[r²SCAN-D4//PBE0-D3(BJ)] gaseous Fe(dmp)3, dmp: 3-dimethylaminopropyl (remark: a ground state's spin is unsure): energy of the sextet relative to the quartet = 36.6 kJ/mol, energy of the doublet relative to the quartet = 41.7 kJ/mol